When GeVTe4 (space group Cmc21) is calculated with r2SCAN+rVV10 shifted to the HSE06 gap, the long-wavelength refractive index is 4.06, the clamped-ion dielectric permittivity ε(∞) is 16.5, the refractive index at 589 nm is 4.56, the long-wavelength Δn is 0.722, the optical anisotropy Δn (589 nm) is 1.472 and the direct absorption edge (α = 1 μm⁻¹) is 0.84 eV.

When FeInF5 (space group Immm) is calculated with r2SCAN+U shifted to the HSE06 gap, the direct absorption edge (α = 1 μm⁻¹) is 5.74 eV, the calculated blueshift of the absorption onset from the bandgap is 2.63 eV, the direct absorption edge (α = 10 μm⁻¹) is 6.85 eV, the α_direct at λ = 589 nm is 0.00 per μm and the ideal solar cell efficiency η (thickness L = 0.5 μm, direct absorption) is 0.0 %.

We ran r2SCAN meta-GGA on the La-Al-Sn compound La2AlSn2 (space group Immm) and found that its free-carrier plasma energy without interband screening is 3.32 eV, its minimum principal-axis bare plasma energy ħω_p,min is 2.28 eV, its position of the lowest plasmon resonance is 12.56 eV, its solar absorptance of an opaque sample is 46 %, its fraction of daylight transmitted by a 10-nm-thick film is 23 % and its hyperbolic bandwidth is 0.00 eV.

When the hafnium palladium telluride HfPd6Te (space group P4/mmm) is calculated with r2SCAN meta-GGA, the formation energy from the elements is -0.54 eV atom⁻¹.